bixbyite indium oxide, Mg-on-In substitution next to a Ge-on-In substitution, charge +1, spin 1/2, on the In site with 6 O at a mean 2.18 Å and the In site with 6 O at a mean 2.19 Å, about C1 symmetry, nucleus: Ge with 6 O at 1.91 to 1.98 Å, part of the defect, 5.12 Å from the atom with the most spin by HSE (remark: a lower, rearranged state exists; the isotropic part lacks core polarization) -> smallest-magnitude principal value of the ⁷³Ge hyperfine tensor 0.17 MHz, principal HFCC A(⁷³Ge), intermediate in magnitude 0.23 MHz, ⁷³Ge principal hyperfine coupling constant (largest in magnitude) 0.25 MHz
4H-SiC (space group P63mc), B on C's site next to Ge on Si's site, 4H polytype, charge 0, spin 1/2, on the hexagonal site of Si and the quasi-cubic site of C, about C1 symmetry, nucleus: Ge with 3 C at 1.94 to 1.99 Å and 1 B at 2.01 Å, part of the defect, 2.01 Å from the atom with the most spin by HSE (remark: the isotropic part lacks core polarization) -> smallest-magnitude principal value of the ⁷³Ge hyperfine tensor 4.97 MHz, principal HFCC A(⁷³Ge), intermediate in magnitude 5.89 MHz, ⁷³Ge principal hyperfine coupling constant (largest in magnitude) -16.9 MHz